Simulation summary

Q: What does r2SCAN + Landauer transport give for the C-decorated Σ3(111)/[1-10] coherent twin GB in fcc-Cu (interstitial solute, N/A = 3.01 nm⁻²) (remark: this method missed its lab check on pure metals' clean boundaries; the solute hardly binds there; the solute's site lies off the boundary plane)?
A: The specific resistance added to the clean boundary's is 0.361 fΩ m², the specific resistance is 0.388 fΩ m², the mean electron reflection probability is 30.2 % and the Landauer conductance per area is 0.7782 ×10¹⁵ S/m².

Task: estimate the PBEsol + Landauer transport result for F at the Σ5 (310)[001] symmetric tilt grain boundary in bcc Mo (interstitial, 6.37 solute atoms per nm²) (remark: the same calculation in r2SCAN missed its lab check on pure metals' clean boundaries; the solute changed the boundary's structure).
Answer: specific resistance added to the clean boundary's 0.7 fΩ m², specific resistance 1.34 fΩ m², mean electron reflection probability 62.8 % and Landauer conductance per area 0.4701 ×10¹⁵ S/m²

Q: What does PBEsol + Landauer transport give for F at the 70° (10 -6 -4 1)/(8 -6 -2 -9) asymmetric GB in hcp Ru (putative ground state, 7.94 solutes/nm²) (remark: the same calculation in r2SCAN missed its lab check on pure metals' clean boundaries; the solute changed the boundary's structure; a lower structure may exist)?
A: The specific resistance added to the clean boundary's is 0.373 fΩ m², the specific resistance is 1.14 fΩ m², the mean electron reflection probability (incident from the (10 -6 -4 1) grain) is 61.8 %, the mean electron reflection probability (incident from the (8 -6 -2 -9) grain) is 66.4 % and the Landauer conductance per area is 0.5641 ×10¹⁵ S/m².

Task: estimate the r2SCAN + Landauer transport result for the Cu-substituted Σ5 (310)[001] STGB (Al site) of CsCl-type NiAl (3.86 solute atoms/nm²) (remark: this method missed its lab check on pure metals' clean boundaries; may not be converged).
Answer: specific resistance added to the clean boundary's -0.021 fΩ m², specific resistance 0.554 fΩ m², mean electron reflection probability 35.6 % and Landauer conductance per area 0.6438 ×10¹⁵ S/m²